DFT results

[r²SCAN] Ni3Co2Te8 (C2/m): density of states at the Fermi energy = 0.53 per eV per atom
[r2SCAN+rVV10] C17H13BrClNO (P-1): electron effective mass at 4° from the a axis = 2.5 m₀, conduction-band effective mass at 23° from [111] = 8.8 m₀, conduction-band effective mass at 4° from [01−1] = 44 m₀